Calculated properties

Calculations on Ge-site Ag (AgGe) in zinc-blende GeSi (ordered model, charge -1) with DFT-HSE06 (remark: rough, as its electronic state depends on the k-points) yield an Ag–Si distance to the 4 nearest Si neighbors of 2.41 Å.